First-principles data

Formula & Space group & Theory & Result \\
\hline
SrAu11Ge & C2/m, no. 12 & DFT (r2SCAN) & strontium electric field gradient (V_zz) -0.99 ×10²¹ V/m²; Sr quadrupolar asymmetry parameter η_Q 0.46; absolute value of the nuclear quadrupole coupling constant of strontium 7.29 MHz; max. NQR freq. (Sr) 1.19 MHz; germanium electric field gradient (V_zz) -10.1 ×10²¹ V/m²; Ge quadrupolar asymmetry parameter η_Q 0.16 \\
Tl2Sc2TeS6 & C2/m, no. 12 & r²SCAN+rVV10 & tellurium electric field gradient (V_zz) -5.54 ×10²¹ V/m²; Te quadrupolar asymmetry parameter η_Q 0.06 \\
Ti3Mn2Fe & P4/mmm & DFT (r2SCAN) & manganese electric field gradient (V_zz) 0.33 ×10²¹ V/m²; Mn quadrupolar asymmetry parameter η_Q 0.00; absolute value of the nuclear quadrupole coupling constant of manganese 2.63 MHz; max. NQR freq. (Mn) 0.788 MHz; iron electric field gradient (V_zz) -0.93 ×10²¹ V/m²; Fe quadrupolar asymmetry parameter η_Q 0.00 \\
AgV2O6 & C2/c, no. 15 & DFT (r2SCAN) & silver electric field gradient (V_zz) 14.6 ×10²¹ V/m²; Ag quadrupolar asymmetry parameter η_Q 0.15; vanadium electric field gradient (V_zz) -3.23 ×10²¹ V/m²; V quadrupolar asymmetry parameter η_Q 0.62; absolute value of the nuclear quadrupole coupling constant of vanadium 4.06 MHz; max. NQR freq. (V) 0.835 MHz \\
NbCr2B4 & Immm & DFT (r2SCAN) & niobium electric field gradient (V_zz) -3.83 ×10²¹ V/m²; Nb quadrupolar asymmetry parameter η_Q 0.96; absolute value of the nuclear quadrupole coupling constant of niobium 29.6 MHz; max. NQR freq. (Nb) 4.54 MHz; chromium electric field gradient (V_zz) -2.17 ×10²¹ V/m²; Cr quadrupolar asymmetry parameter η_Q 0.41 \\
Cs2Ra2O3 & P21/c & r²SCAN+rVV10 & cesium electric field gradient (V_zz) 10.7 ×10²¹ V/m²; Cs quadrupolar asymmetry parameter η_Q 0.04; absolute value of the nuclear quadrupole coupling constant of cesium 0.891 MHz; max. NQR freq. (Cs) 0.191 MHz; radium electric field gradient (V_zz) 34.8 ×10²¹ V/m²; Ra quadrupolar asymmetry parameter η_Q 0.99 \\
Mg4Ir7Ge6 & Im-3m, no. 229 & DFT (r2SCAN) & magnesium electric field gradient (V_zz) 2.96 ×10²¹ V/m²; Mg quadrupolar asymmetry parameter η_Q 0.00; absolute value of the nuclear quadrupole coupling constant of magnesium 14.2 MHz; max. NQR freq. (Mg) 4.27 MHz; germanium electric field gradient (V_zz) -5.36 ×10²¹ V/m²; Ge quadrupolar asymmetry parameter η_Q 0.00 \\
SbAt3Cl8 & P-1, no. 2 & r²SCAN+rVV10 & antimony electric field gradient (V_zz) 11.5 ×10²¹ V/m²; Sb quadrupolar asymmetry parameter η_Q 0.38; absolute value of the nuclear quadrupole coupling constant of antimony 151 MHz; max. NQR freq. (Sb) 44.2 MHz \\
Sc4TiAl3 & P4/mmm, no. 123 & DFT (r2SCAN) & scandium electric field gradient (V_zz) 0.55 ×10²¹ V/m²; Sc quadrupolar asymmetry parameter η_Q 0.77; absolute value of the nuclear quadrupole coupling constant of scandium 2.94 MHz; max. NQR freq. (Sc) 0.591 MHz; titanium electric field gradient (V_zz) 0.07 ×10²¹ V/m²; Ti quadrupolar asymmetry parameter η_Q 0.00 \\
Ca2Ni6AlSi & R-3, no. 148 & DFT (r2SCAN) & calcium electric field gradient (V_zz) -3.47 ×10²¹ V/m²; Ca quadrupolar asymmetry parameter η_Q 0.00; absolute value of the nuclear quadrupole coupling constant of calcium 3.42 MHz; max. NQR freq. (Ca) 0.733 MHz; nickel electric field gradient (V_zz) 3.24 ×10²¹ V/m²; Ni quadrupolar asymmetry parameter η_Q 0.73 \\
NaRa4Sb3O12 & Im-3m & DFT (r2SCAN) & sodium electric field gradient (V_zz) 0.00 ×10²¹ V/m²; radium electric field gradient (V_zz) 2.50 ×10²¹ V/m²; Ra quadrupolar asymmetry parameter η_Q 0.00; antimony electric field gradient (V_zz) -33.3 ×10²¹ V/m²; Sb quadrupolar asymmetry parameter η_Q 0.00; absolute value of the nuclear quadrupole coupling constant of antimony 437 MHz \\
Sr3Ga2HfO8 & P-3m1, no. 164 & DFT (r2SCAN) & gallium electric field gradient (V_zz) -10.9 ×10²¹ V/m²; Ga quadrupolar asymmetry parameter η_Q 0.00; absolute value of the nuclear quadrupole coupling constant of gallium 45.1 MHz; max. NQR freq. (Ga) 22.5 MHz; hafnium electric field gradient (V_zz) -8.83 ×10²¹ V/m²; Hf quadrupolar asymmetry parameter η_Q 0.00 \\
K2Y2ZrS6 & C2/m, no. 12 & r²SCAN+rVV10 & potassium electric field gradient (V_zz) -1.79 ×10²¹ V/m²; K quadrupolar asymmetry parameter η_Q 0.12; absolute value of the nuclear quadrupole coupling constant of potassium 2.60 MHz; max. NQR freq. (K) 1.31 MHz; yttrium electric field gradient (V_zz) 1.92 ×10²¹ V/m²; Y quadrupolar asymmetry parameter η_Q 0.16 \\
ordered MgIn1.75Ga0.25 & P-1, no. 2 & DFT (r2SCAN) & gallium electric field gradient (V_zz) 3.75 ×10²¹ V/m²; Ga quadrupolar asymmetry parameter η_Q 0.30; absolute value of the nuclear quadrupole coupling constant of gallium 15.5 MHz; max. NQR freq. (Ga) 7.87 MHz \\
Mn2FeV3(PO4)6 & P1, no. 1 & r²SCAN+U & iron electric field gradient (V_zz) 1.52 ×10²¹ V/m²; Fe quadrupolar asymmetry parameter η_Q 0.21 \\
Hf6NbRh5 & Immm, no. 71 & DFT (r2SCAN) & niobium electric field gradient (V_zz) -0.76 ×10²¹ V/m²; Nb quadrupolar asymmetry parameter η_Q 0.95; absolute value of the nuclear quadrupole coupling constant of niobium 5.89 MHz; max. NQR freq. (Nb) 0.907 MHz \\
La5Pd2Bi & I4/mcm & DFT (r2SCAN) & palladium electric field gradient (V_zz) -2.68 ×10²¹ V/m²; Pd quadrupolar asymmetry parameter η_Q 0.53; absolute value of the nuclear quadrupole coupling constant of palladium 42.8 MHz; max. NQR freq. (Pd) 12.2 MHz; bismuth electric field gradient (V_zz) -3.68 ×10²¹ V/m²; Bi quadrupolar asymmetry parameter η_Q 0.00 \\
Na3Ag(CO3)2 & C2/m, no. 12 & DFT (r2SCAN) & silver electric field gradient (V_zz) 10.5 ×10²¹ V/m²; Ag quadrupolar asymmetry parameter η_Q 0.29; carbon electric field gradient (V_zz) 3.03 ×10²¹ V/m²; C quadrupolar asymmetry parameter η_Q 0.09 \\
La2PrNdO4Se3 & Amm2 & DFT (r2SCAN) & lanthanum electric field gradient (V_zz) 8.84 ×10²¹ V/m²; La quadrupolar asymmetry parameter η_Q 0.09; absolute value of the nuclear quadrupole coupling constant of lanthanum 44.0 MHz; max. NQR freq. (La) 9.43 MHz \\
Hf4Nb2In3C3 & C2/c & DFT (r2SCAN) & niobium electric field gradient (V_zz) 5.28 ×10²¹ V/m²; Nb quadrupolar asymmetry parameter η_Q 0.25; absolute value of the nuclear quadrupole coupling constant of niobium 40.8 MHz; max. NQR freq. (Nb) 6.77 MHz \\
NaPbCu2Cl6 & P1, no. 1 & r²SCAN+U+rVV10 & sodium electric field gradient (V_zz) 0.40 ×10²¹ V/m²; Na quadrupolar asymmetry parameter η_Q 0.99; absolute value of the nuclear quadrupole coupling constant of sodium 1.00 MHz; max. NQR freq. (Na) 0.577 MHz; lead electric field gradient (V_zz) 5.74 ×10²¹ V/m²; Pb quadrupolar asymmetry parameter η_Q 0.67 \\
CrTa2O5N & Pc, no. 7 & r²SCAN+U & chromium electric field gradient (V_zz) -2.91 ×10²¹ V/m²; Cr quadrupolar asymmetry parameter η_Q 0.53; absolute value of the nuclear quadrupole coupling constant of chromium 10.6 MHz; max. NQR freq. (Cr) 5.53 MHz; nitrogen electric field gradient (V_zz) -2.91 ×10²¹ V/m²; N quadrupolar asymmetry parameter η_Q 0.43 \\
LaZn6Ga2 & P4/mmm, no. 123 & DFT (r2SCAN) & lanthanum electric field gradient (V_zz) 5.17 ×10²¹ V/m²; La quadrupolar asymmetry parameter η_Q 0.00; absolute value of the nuclear quadrupole coupling constant of lanthanum 25.8 MHz; max. NQR freq. (La) 5.52 MHz; gallium electric field gradient (V_zz) 4.79 ×10²¹ V/m²; Ga quadrupolar asymmetry parameter η_Q 0.00 \\
Ca3Ni7Zn2 & R-3m, no. 166 & DFT (r2SCAN) & zinc electric field gradient (V_zz) -7.49 ×10²¹ V/m²; Zn quadrupolar asymmetry parameter η_Q 0.00; absolute value of the nuclear quadrupole coupling constant of zinc 22.1 MHz; max. NQR freq. (Zn) 6.63 MHz \\
LaPdAu11 & C2/m, no. 12 & DFT (r2SCAN) & lanthanum electric field gradient (V_zz) -1.90 ×10²¹ V/m²; La quadrupolar asymmetry parameter η_Q 0.75; absolute value of the nuclear quadrupole coupling constant of lanthanum 9.44 MHz; max. NQR freq. (La) 1.90 MHz; palladium electric field gradient (V_zz) 6.35 ×10²¹ V/m²; Pd quadrupolar asymmetry parameter η_Q 0.40 \\
VSbSe3 & Pnma, no. 62 & r²SCAN+rVV10 & vanadium electric field gradient (V_zz) 1.97 ×10²¹ V/m²; V quadrupolar asymmetry parameter η_Q 0.54; absolute value of the nuclear quadrupole coupling constant of vanadium 2.48 MHz; max. NQR freq. (V) 0.514 MHz; antimony electric field gradient (V_zz) -22.2 ×10²¹ V/m²; Sb quadrupolar asymmetry parameter η_Q 0.25 \\
MgTiPt2Sb2 & I-42d, no. 122 & DFT (r2SCAN) & magnesium electric field gradient (V_zz) 0.091 ×10²¹ V/m²; Mg quadrupolar asymmetry parameter η_Q 0.00; absolute value of the nuclear quadrupole coupling constant of magnesium 0.439 MHz; max. NQR freq. (Mg) 0.132 MHz; titanium electric field gradient (V_zz) -0.40 ×10²¹ V/m²; Ti quadrupolar asymmetry parameter η_Q 0.00 \\
LaCoRh2B & P4/mmm, no. 123 & DFT (r2SCAN) & boron electric field gradient (V_zz) -0.07 ×10²¹ V/m²; B quadrupolar asymmetry parameter η_Q 0.00; absolute value of the nuclear quadrupole coupling constant of boron 0.064 MHz; max. NQR freq. (B) 0.032 MHz \\
K2CdPb & Cmcm, no. 63 & DFT (r2SCAN) & potassium electric field gradient (V_zz) -1.00 ×10²¹ V/m²; K quadrupolar asymmetry parameter η_Q 0.63; absolute value of the nuclear quadrupole coupling constant of potassium 1.46 MHz; max. NQR freq. (K) 0.776 MHz; cadmium electric field gradient (V_zz) -22.1 ×10²¹ V/m²; Cd quadrupolar asymmetry parameter η_Q 0.20 \\
Ca3Pd4Bi2 & C2/m, no. 12 & DFT (r2SCAN) & bismuth electric field gradient (V_zz) -21.1 ×10²¹ V/m²; Bi quadrupolar asymmetry parameter η_Q 0.28; absolute value of the nuclear quadrupole coupling constant of bismuth 216 MHz; max. NQR freq. (Bi) 35.7 MHz \\
CaAc4Se7 & Cm, no. 8 & r²SCAN+rVV10 & calcium electric field gradient (V_zz) -0.79 ×10²¹ V/m²; Ca quadrupolar asymmetry parameter η_Q 0.59; absolute value of the nuclear quadrupole coupling constant of calcium 0.777 MHz; max. NQR freq. (Ca) 0.160 MHz \\
CuAuGa2S4 & I-4, no. 82 & DFT (r2SCAN) & copper electric field gradient (V_zz) 1.88 ×10²¹ V/m²; Cu quadrupolar asymmetry parameter η_Q 0.00; absolute value of the nuclear quadrupole coupling constant of copper 10.0 MHz; max. NQR freq. (Cu) 5.01 MHz; sulfur electric field gradient (V_zz) -6.20 ×10²¹ V/m²; S quadrupolar asymmetry parameter η_Q 0.93 \\